DFT results

compound	case	theory	result
Cu (111), bare	reaction HfCpCl3 → HfCl3* + C5H5* (HfCpCl3 = trichloro(cyclopentadienyl)hafnium) at a full inhibitor layer of aniline (bound by aniline → C6H6N* + ½ H2; 5.4 per nm²), less one molecule per cell,, 1.48 nm² cell	r2SCAN+rVV10	QTAIM charge of the reacting Cu atom at the transition state 0.06 e; QTAIM charge of the reacting Hf atom at the transition state 2.33 e
Cu2O(100) with 5.6 bridging OH per nm² (a model of copper's native oxide)	reaction BuSH → SBu* + H* (by S-H scission; BuSH = butanethiol), 1.43 nm² cell	r2SCAN+rVV10	QTAIM charge of the reacting Cu atom at the transition state 0.57 e; QTAIM charge of the reacting O atom at the transition state -1.18 e; QTAIM charge of the reacting S atom at the transition state -0.26 e; QTAIM charge of the reacting H atom at the transition state 0.27 e